DFT results

IrF adsorbed on Ir(100); optB88-vdW//rev-vdW-DF2 (remark: the same calculation in rev-vdW-DF2 missed its lab check); formation energy with Ir(s), HF(g) and H$_{2}$(g) as reference states: -0.30 eV